DFT results

| Crystal | Symmetry | Case | Method | Remark | Result |
|---|---|---|---|---|---|
| MnPdF₆ | No. 148 | - | r2SCAN+rVV10 | - | bulk modulus 52 GPa |
| B2 LuAu(111) | - | - | r²SCAN | - | work function 3.19 eV |
| Sm₂(CN₂)₃ | No. 167 | - | HSE06 | 4f levels left out | calculated bandgap energy 4.98 eV |
| NbZn | Fd-3m | (211) surface | r²SCAN | - | surface energy γ 1.88 J m⁻² |